Formula & Symmetry & System & Theory & Remark & Result \\
\hline
gaseous RuMe & - & name: methylruthenium & CCSD(T)//ωB97X-D3(BJ) & not checked against measurements; a ground state's spin is unsure & first adiabatic ionization energy 7.42 eV \\
zinc blende SiGe & - & silicon self-interstitial ($\mathrm{Si_{i}}$), an ordered alloy, charge 0, C1 symmetry, local vibrational mode: the 3rd highest of 4, in a phonon gap & RPBE at r2SCAN's lattice & its lab check passed, but had no case like this & harmonic wavenumber for a supercell of 64 lattice sites with single-k-point sampling 305 1/cm \\
bare RuAl(110) & - & N atom (bonded to O, and to Ru of the surface) of intact adsorbed NO, coverage 1.00 per nm² & r2SCAN on r2SCAN+rVV10 geometries & at best metastable, as a reacted form is lower & Bader effective charge of nitrogen in the ground state 0.15 e; atoms-in-molecules (AIM) charge on N with the core vacancy present and its charge counted -0.35 e; increase in the adsorbate's Bader electron population with the core hole (an overestimate of the charge transfer) 1.09 \\
clean GaN(0001)-2×2 with Ga adatoms, strained by −3.0% in its plane & - & neutral In atom on Ga's site, periodic surface cell, 0.99 nm² & ωB97M-V//r2SCAN+rVV10 & r2SCAN+rVV10 missed its lab check & segregation energy from the fifth atomic layer to the top atomic layer (a site that bears an adatom) (negative if favourable) -0.85 eV; third-atomic-layer segregation energy referenced to the fifth atomic layer (negative if exothermic) 0.00 eV \\
an extra Na atom in organosilicate glass (SiCOH) with one methyl group to each Si & - & charge +1, mean over cells & DFT (r2SCAN) & the glass is a bond-switching model & Bader charge on the sodium (Na) atom before migration 0.90 e; total magnetic moment in the initial state of migration 0 Bohr magnetons; nearest-neighbour distance of Na in the initial state of migration 2.30 Å; E$_{strain}$(IS) of the amorphous host, migration 0.48 eV \\
monoclinic HfO$_{2}$ & P2$_{1}$/c & magnesium–vacancy complex ($\mathrm{Mg_{Hf}}$–$\mathrm{V_{O}}$), defect charge 0, O site with CN = 3, host d(O–Hf) = 2.04–2.14 Å & DFT (r2SCAN) & - & Bader effective charge of an individual O atom at a distance of 3.3 Å from the defect center -1.36 e; Bader effective charge of an individual Hf atom at a distance of 3.7 Å from the defect center 2.65 e; Bader effective charge of an individual Hf atom at a distance of 4.3 Å from the defect center 2.65 e; Bader effective charge of an individual O atom at a distance of 5.2 Å from the defect center -1.33 e; Bader effective charge of an individual Hf atom at a distance of 5.3 Å from the defect center 2.65 e \\
α-Al$_{2}$O$_{3}$ & R$\bar{3}$c & lead substitutional on aluminum ($\mathrm{Pb_{Al}}$), +1 charge state, 1 × 10²⁰ defects per cm³, excluding scattering by free carriers, isotropic average & r2SCAN + T-matrix and Boltzmann transport & this method missed its lab check on dopants that give free carriers; may not be converged in the phonon mesh & LTC at 300 K with the defect modelled solely by its mass difference ΔM 27.4 W/(m K) \\
added carbon atom in amorphous W$_{2}$N & - & average over simulation cells & r2SCAN on a learned potential's geometries & a learned potential made the glass; too high, as those sites weren't relaxed in DFT & median energy of its other sites above the most stable 3.29 eV \\
SiOCH, modeled as methylated amorphous SiO$_{2}$ with 2.8 Si-CH$_{3}$ and 1.4 OH per nm² & - & reaction O-H* + MoOCl4 → O-MoCl4(OH)*, A = 1.45 nm², P = 10 Pa & transition-state theory on HSE06-D3(BJ)//r2SCAN+rVV10 & r2SCAN+rVV10 missed its lab check on sticking probabilities; one patch of a glass that a learned potential made; the product can fall back, so it assumes a further step that takes 1 s; the slab may have a lower form; with estimated vibrations & log10(net TOF / s⁻¹) at 150 °C, without competing reactions -14.1; log10(net TOF / s⁻¹) at 250 °C, without competing reactions -14.1; log10(net TOF / s⁻¹) at 350 °C, without competing reactions -14.1; log10(net TOF / s⁻¹) at 450 °C, without competing reactions -14.1 \\
β-Si3N4(0001) with 6.0 NH2 and 6.0 NH per nm² & - & etch step (*N)2(*NH)Si(NH2) + HF(g) → (*N)2(*NH)SiF + NH3(g) (HF replacing NH2, with a neighbouring group of the surface as the proton's relay), 1.50 nm² cell & RPBE//r2SCAN+rVV10 & not checked against measurements & E$_{ads}$ of the reactant prior to reaction (more negative = stronger binding) -0.50 eV; ΔE (separated reactants → separated products) -1.13 eV; ΔE$_{rxn}$ (separated reactants → adsorbed products, before desorption) -1.14 eV; product desorption energy 0.01 eV \\
C$_{2}$H$_{4}$(ads) on Ru(10$\bar{1}$5) & - & - & r2SCAN+rVV10//rev-vdW-DF2 & the same calculation in rev-vdW-DF2 missed its lab check & energy of adsorption (negative = exothermic) -2.03 eV; formation energy relative to CH$_{4}$(g) and H$_{2}$(g) 0.59 eV \\
gas-phase dissociation CoCl2(PMe3) → CoCl2 + PMe3 & - & - & ωB97M-V//ωB97X-D3(BJ) & not checked against measurements & bond strength (BDE, 0 K) 1.29 eV \\
the reaction AlH(CH3)2* → Al(CH3)2* + H* on Al-terminated θ-CuAl2(001) precovered with 6.8 CH3 per nm² & - & 1.46 nm² cell & harmonic transition-state theory on RPBE//rev-vdW-DF2 & the barrier may be too high, as the path starts above the reactants' lowest state; the surface itself rearranges; the layer rearranges into a higher form than its reference, and a lower one may exist & log10 of the reactive sticking coefficient at 300 °C, neglecting site blocking by the layer -17.5 \\
amorphous multicomponent oxide with In, Ga and Zn cations in a mole ratio of 3:2:1 & - & 102 O atoms, defect-free quenched configuration #2 & DFT (r2SCAN) & not checked against measurements; a learned potential made the glass & site-to-site standard deviation of the initial-state oxygen 1s core-level shift 0.40 eV; most negative deviation of the initial-state oxygen 1s binding energy from its mean -0.88 eV; highest initial-state O 1s core-level shift (CLS) with respect to the atoms' mean binding energy 0.97 eV \\
chlorine replacing aluminum at a Σ5 (210)[001] symmetrical tilt boundary in CsCl-structured NiAl & - & solute concentration per unit boundary area: 1.36 nm⁻² & DFT (r2SCAN) & not checked against measurements & segregation energy from the same sort of site in bulk NiAl (negative if bound) at the most stable site -2.09 eV \\
amorphous multicomponent oxide with In, Ga and Zn cations in a mole ratio of 1:3:2 & - & O atom (bonded to 1 Ga and 2 Zn; 3.17 Å from the defect) at an O vacancy holding one H (charge -1; as H on metal; the missing O was bonded to 1 In, 1 Ga and 2 Zn; nearest metals Ga at 1.5 Å, Zn at 1.9 Å, Zn at 2.6 Å, In at 2.7 Å and Ga at 3.6 Å) & HSE06 on r2SCAN geometries & such values missed their lab check; a learned potential made the glass; it may ionize in a larger cell; metals trap two of the electrons, and in HSE06 such forms are almost never as stable as charge +1 & ¹⁷O C_Q 4.20 MHz \\
amorphous multicomponent oxide with In, Ga and Zn cations in a mole ratio of 4:1:1 & - & Ga atom (bonded to 4 O; to 5 O without the defect; 3.01 Å from the defect) at interstitial H (charge -1; as H on metal; nearest metals In at 1.8 Å, In at 2.1 Å, Zn at 2.2 Å, Zn at 2.8 Å and Ga at 3.0 Å) & HSE06 on r2SCAN geometries & such values missed their lab check; a learned potential made the glass; the structure isn't a minimum in HSE06; usually not the lowest form at this charge & ⁷¹Ga QCC (C_Q) 24.9 MHz \\
intrinsic stacking fault on (1 1 1) with displacement vector 1/6[1 1 -2] in fcc Al & - & - & DFT (r2SCAN) & not checked against measurements & stacking fault energy 0.150 J/m² \\
amorphous Ga-Zn oxide (Ga:Zn = 5:1) & - & Ga atom (with a share of the trapped electrons; neighbours O at 1.91, 1.93 and 1.93 Å; nearest metal Zn at 2.54 Å; 1.61 Å from the defect) at an O vacancy (charge 0; the missing O was bonded to 2 Ga and 2 Zn; nearest metals Zn at 1.6 Å, Ga at 1.6 Å, Zn at 2.2 Å, Ga at 2.3 Å and Ga at 3.2 Å) & HSE06 on r2SCAN geometries & such values missed their lab check; a learned potential made the glass & ⁷¹Ga QCC (C_Q) -22.9 MHz; EFG asymmetry parameter η 0.79 \\
N$_{2}$ on Hf/N-terminated HfN(100) & - & - & r2SCAN+rVV10//rev-vdW-DF2 & the same calculation in rev-vdW-DF2 missed its lab check on binding energies; the program warned about an electronic state & harmonic-oscillator adsorption free energy at 10 Pa, 200 °C 0.27 eV; harmonic-oscillator adsorption free energy at 10 Pa, 300 °C 0.48 eV; harmonic-oscillator adsorption free energy at 10 Pa, 400 °C 0.69 eV \\
low-density a-InGaZnO$_{4}$ (ρ = 4.75 g/cm³) & - & O atom (bonded to 1 Ga and 2 Zn; 3.00 Å from the defect) at interstitial H (charge -1; as H on metal; nearest metals Ga at 1.6 Å, In at 2.3 Å, Zn at 2.7 Å, Ga at 3.0 Å and Ga at 3.0 Å) & HSE06 on r2SCAN geometries & such values missed their lab check; a learned potential made the glass; usually not the lowest form at this charge; includes a lasting rearrangement of the glass & ¹⁷O C_Q 4.92 MHz \\
the aqueous cleavage of the Si-O bond of Si(OSiH3)2(SiH3)-OSiH3 (a cluster model of silicon's native oxide) by acid hydrolysis with H3O⁺ & - & 3 further explicit waters, etchant at 1 mol/L, associative path & ωB97M-V/SMD//B3LYP-D4 & this method missed its lab check; in ωB97M-V/SMD it lies below a neighboring minimum, so is no barrier from that side; probably too high, as the hydronium must stay beside the bond & G(TS1) − G(separated reactants) for Si–O bond formation with H transfer at 25 °C 91.9 kJ mol⁻¹ \\
Si dangling bond back-bonded to three N atoms near the interface of Si$_{3}$N$_{4}$ on the polar faces of GaN & - & 1.0 Å into the amorphous Si3N4 from interface 2, the N face, (000-1), of GaN against Si3N4, total charge 0, reaction: Si-H + H2O → Si-OH + H2 & r2SCAN+rVV10 + transition-state theory with a kT/h prefactor & one path at one site in one model; not checked against measurements & log10 of the zero-point-energy-corrected forward reaction frequency in Hz (s⁻¹) at 125 °C -7.9; log10 of the zero-point-energy-corrected forward reaction frequency in Hz (s⁻¹) at 400 °C 0.8; log10 of the reverse-reaction rate per second with zero-point vibrational energy correction, 125 °C -5.4; log10 of the reverse-reaction rate per second with zero-point vibrational energy correction, 400 °C 2.3 \\
P2O5-SiO2 glass with an atomic ratio Si:P of 8:1 (model composition Si$_{32}$P$_{4}$O$_{74}$) & - & reaction P=O + H2O → P(OH)-OH of one molecule with one P=O bond, at a representative 1.45 Å P=O bond, attack at the P of the PO₄ unit with bonds of 1.45, 1.57, 1.57 and 1.58 Å, double-bond O linked to 1 P & r2SCAN+rVV10 & not checked against measurements; the glass is a bond-switching model & encounter complex energy relative to the infinitely separated molecule and glass -0.49 eV \\